Calculated properties

triclinic C₁₈H₁₀O₄ (P1̄, No. 2) by rVV10 (remark: doubtful) → orientationally averaged effective hole mass (harmonic average) 0.919 m_0